Calculations on triclinic Ga2BaSiSe6 (space group P1, triclinic) with r2SCAN+rVV10 and r2SCAN (remark: signs depend on the cell's orientation) yield a piezoelectric stress coefficient (e31) of -0.07 C/m², a piezoelectric stress coefficient (e32) of -0.05 C/m², a piezoelectric stress coefficient (e33) of -0.42 C/m², a piezoelectric stress coefficient (e34) of -0.24 C/m², a piezoelectric stress coefficient (e35) of -0.05 C/m² and a piezoelectric stress coefficient (e36) of -0.11 C/m². Calculations on rhombohedral Zn2CaTeO6 (space group R3, rhombohedral) with DFT (r2SCAN) (remark: signs depend on the cell's orientation) yield a piezoelectric stress coefficient (e11) of -0.55 C/m², a piezoelectric stress coefficient (e14) of -0.15 C/m², a piezoelectric stress coefficient (e15) of 0.40 C/m², a piezoelectric stress coefficient (e22) of -0.05 C/m², a piezoelectric stress coefficient (e31) of 1.46 C/m² and a piezoelectric stress coefficient (e33) of 1.28 C/m². Calculations on triclinic SrAsO3 (space group P1, triclinic) with DFT (r2SCAN) (remark: signs depend on the cell's orientation) yield a piezoelectric stress coefficient (e31) of 0.06 C/m², a piezoelectric stress coefficient (e32) of 0.18 C/m², a piezoelectric stress coefficient (e33) of -0.22 C/m², a piezoelectric stress coefficient (e34) of -0.25 C/m², a piezoelectric stress coefficient (e35) of -0.05 C/m² and a piezoelectric stress coefficient (e36) of 0.20 C/m². With r2SCAN+U and HSE06, we obtain for monoclinic CeB4O8H2Cl (space group Cc, monoclinic) (remark: signs depend on the cell's orientation) a piezoelectric stress coefficient (e31) of -0.03 C/m², a piezoelectric stress coefficient (e32) of -0.12 C/m², a piezoelectric stress coefficient (e33) of 0.15 C/m² and a piezoelectric stress coefficient (e35) of -0.03 C/m².